- orthorhombic NiCoFe (Pnma, no. 62), (001)-oriented surface, film 7.4 angstroms in thickness: r²SCAN work function φ 4.1 eV
- hexagonal WTaGe (P-62m, no. 189), (10-10)-oriented surface, film 6.1 angstroms in thickness: r²SCAN work function φ 4.7 eV
- TaVSi (Pnma), (001) surface, 7.8 Å film: GGA-PBEsol work function φ 4.5 eV
- orthorhombic WOF3 (Cmcm, no. 63), two-dimensional crystal, 2-layer stack: vdW-DF2 (remark: doubtful) work function φ 5.8 eV
- orthorhombic Zr6Hf3N (Cmc21, no. 36), (110)-oriented surface, film 8.3 angstroms in thickness: optB88-vdW work function φ 3.9 eV
- tetragonal Pd2Nb (I4/mmm, no. 139), (100)-oriented surface, film 6.7 angstroms in thickness: r²SCAN work function φ 4.4 eV
- tetragonal NiCo2Ta (I-4m2, no. 119), (100)-oriented surface, film 3.6 angstroms in thickness: HSE06 (remark: doubtful: the cells may be in different spin or electronic states, so their differences needn't come from the stated change) work function φ 4.2 eV
- trigonal InBaTeO6 (P312, no. 149), (11-20)-oriented surface, film 8.2 angstroms in thickness: r²SCAN work function φ 7.3 eV